Calculated properties

CaRhNiSi2 (I-4m2), +2.4% uniaxial strain along [110], other dimensions held
functional: SevenNet-l3i5 (machine-learned potential)
remark: without LO-TO splitting
top zone-centre optical mode: 334 cm-1

Zn2SeTe (R3m)
functional: DFT-r2SCAN
remark: without LO-TO splitting
top zone-centre optical mode: 226 cm-1

P2Se (#11)
functional: PET-MAD-S 1.6+D3(BJ) (machine-learned potential)
remark: without LO-TO splitting
top zone-centre optical mode: 418 cm-1

VHf3Si4 (#47)
functional: DFT-PBEsol
remark: without LO-TO splitting
top zone-centre optical mode: 363 cm-1